Calculated properties

Compound & Symmetry & Theory & Remark & Magnetic moment [Bohr magnetons per atom] \\
\hline
potassium platinum hydride (K₂PtH₅) & P4/mmm & r2SCAN+rVV10 & - & 0.00 \\
lutetium scandium sulfide (LuScS₃) & Pmmn & r2SCAN & - & 0.00 \\
lutetium niobium vanadium oxide (Lu₄Nb₃VO₁₆) & P2 & r2SCAN+rVV10 & - & 0.00 \\
Li2SrBi2 & I4/mmm & r2SCAN & - & 0.00 \\
MoNiP & P-62m & r2SCAN & - & 0.00 \\
Na2ZnSiO4 & Pc & r2SCAN & - & 0.00 \\
potassium trisulfide & Cmc2₁ & r2SCAN+rVV10 & - & 0.00 \\
KSnAs & P63mc & r2SCAN & - & 0.00 \\
gold zirconium nitride (AuZrN₂) & P6₃/mmc & PBE & - & 0.00 \\
ScRh2H3 & Imm2 & r2SCAN & - & 0.00 \\
rubidium indium arsenide (Rb₃In₂As₃) & P-62m & r2SCAN+rVV10 & - & 0.00 \\
cadmium thallium arsenide (CdTlAs) & P4/nmm & PBE & - & 0.00 \\
yttrium beryllium boride (YBeB) & P-6m2 & r2SCAN & - & 0.11 \\
strontium indium gallium telluride (SrInGaTe₄) & I-4 & HSE06 & - & 0.00 \\
intermetallic CaGa₂ & Imma & r2SCAN & - & 0.00 \\
intermetallic BaCa₂Bi₂ & P-3m1 & r2SCANh & - & 0.00 \\
calcium nitride (Ca₃N) & C2/m & r2SCAN & - & 0.00 \\
intermetallic NaTmHg₂Tl₄ & P4/mmm & r2SCAN & 4f moments left out & 0.00 \\
Fe4GaB4 & Immm & r2SCAN & - & 0.78 \\
lithium platinum silicide (Li₃PtSi) & R3m & PBE & - & 0.00 \\
bismuth tantalate & C2/c & r2SCAN+D3 & - & 0.00 \\
La2Pd2AsP & P-6m2 & r2SCAN & - & 0.00 \\
niobium ruthenium arsenide (NbRuAs) & P-62m & r2SCAN & - & 0.15 \\
Ge₁₁Si₃ & R3 & r2SCAN+rVV10 & - & 0.00 \\